1. Al2Ba (space group P6/mmm): DFT-r2SCAN Ba-site V_zz -4.25 ×10²¹ V/m², electric field gradient asymmetry η at the barium nucleus 0.00, absolute value of the nuclear quadrupole coupling constant of barium 24.2 MHz, highest-frequency Ba NQR line 12.1 MHz, Al-site V_zz 1.86 ×10²¹ V/m², electric field gradient asymmetry η at the aluminum nucleus 0.00
2. AlGaCu2Sc4 (space group R-3m): DFT-r2SCAN Cu-site V_zz 0.54 ×10²¹ V/m², electric field gradient asymmetry η at the copper nucleus 0.00, absolute value of the nuclear quadrupole coupling constant of copper 2.89 MHz, highest-frequency Cu NQR line 1.45 MHz, Ga-site V_zz 0.82 ×10²¹ V/m², electric field gradient asymmetry η at the gallium nucleus 0.00
3. Zn7Mg4Sc (space group P3m1): DFT-r2SCAN Sc-site V_zz -0.29 ×10²¹ V/m², electric field gradient asymmetry η at the scandium nucleus 0.00, absolute value of the nuclear quadrupole coupling constant of scandium 1.55 MHz, highest-frequency Sc NQR line 0.332 MHz
4. Al2InMg9 (space group P4/mmm): DFT-r2SCAN Al-site V_zz -0.08 ×10²¹ V/m², electric field gradient asymmetry η at the aluminum nucleus 0.00, absolute value of the nuclear quadrupole coupling constant of aluminum 0.285 MHz, highest-frequency Al NQR line 0.086 MHz
5. Cu2CaGeSi (space group I4mm): DFT-r2SCAN Ca-site V_zz 0.44 ×10²¹ V/m², electric field gradient asymmetry η at the calcium nucleus 0.00, absolute value of the nuclear quadrupole coupling constant of calcium 0.439 MHz, highest-frequency Ca NQR line 0.094 MHz, Cu-site V_zz 0.10 ×10²¹ V/m², electric field gradient asymmetry η at the copper nucleus 0.16
6. C17H19ClO (space group P-1): r2SCAN+rVV10 O-site V_zz -17.5 ×10²¹ V/m², electric field gradient asymmetry η at the oxygen nucleus 0.88, absolute value of the nuclear quadrupole coupling constant of oxygen 10.8 MHz, highest-frequency O NQR line 2.93 MHz, Cl-site V_zz 32.6 ×10²¹ V/m², electric field gradient asymmetry η at the chlorine nucleus 0.08
7. ScYAs2 (space group P4/mmm): DFT-r2SCAN Y-site V_zz 0.33 ×10²¹ V/m², electric field gradient asymmetry η at the yttrium nucleus 0.00, Sc-site V_zz -0.21 ×10²¹ V/m², electric field gradient asymmetry η at the scandium nucleus 0.00, absolute value of the nuclear quadrupole coupling constant of scandium 1.12 MHz, highest-frequency Sc NQR line 0.239 MHz
8. Mn4LaGe6 (space group Cm): DFT-r2SCAN La-site V_zz 4.72 ×10²¹ V/m², electric field gradient asymmetry η at the lanthanum nucleus 0.08, absolute value of the nuclear quadrupole coupling constant of lanthanum 23.5 MHz, highest-frequency La NQR line 5.03 MHz
9. La4N2SeS2 (space group C2/m): r2SCAN+rVV10 S-site V_zz -1.95 ×10²¹ V/m², electric field gradient asymmetry η at the sulfur nucleus 0.46, absolute value of the nuclear quadrupole coupling constant of sulfur 3.27 MHz, highest-frequency S NQR line 1.69 MHz
10. CoCu2SeO6 (space group C2/c): r2SCAN+U Cu-site V_zz -12.3 ×10²¹ V/m², electric field gradient asymmetry η at the copper nucleus 0.14, absolute value of the nuclear quadrupole coupling constant of copper 65.6 MHz, highest-frequency Cu NQR line 32.9 MHz, Co-site V_zz 10.3 ×10²¹ V/m², electric field gradient asymmetry η at the cobalt nucleus 0.46
11. K3Y3HfSe8 (space group R-3m): r2SCAN+rVV10 K-site V_zz -1.65 ×10²¹ V/m², electric field gradient asymmetry η at the potassium nucleus 0.21, absolute value of the nuclear quadrupole coupling constant of potassium 2.40 MHz, highest-frequency K NQR line 1.21 MHz, Y-site V_zz 1.72 ×10²¹ V/m², electric field gradient asymmetry η at the yttrium nucleus 0.27
12. GaAg2SrGe (space group I4mm): DFT-r2SCAN Ga-site V_zz -0.70 ×10²¹ V/m², electric field gradient asymmetry η at the gallium nucleus 0.00, absolute value of the nuclear quadrupole coupling constant of gallium 2.91 MHz, highest-frequency Ga NQR line 1.45 MHz, Ge-site V_zz 5.28 ×10²¹ V/m², electric field gradient asymmetry η at the germanium nucleus 0.00